{"formula": "interstitially incorporated Rh in amorphous ZrSiO4", "case": "net charge 0, mean of the cells", "xc": "r2SCAN", "remark": "a learned potential made the glass", "Bader net charge qB of Rh at the initial site of the migration path [e]": 0.29, "M_tot at the migration IS [Bohr magnetons]": 1, "d_min(Rh–X), X = any atom, migration initial state [Å]": 2.07, "distortion energy of the amorphous matrix in the initial state of migration [eV]": 0.80}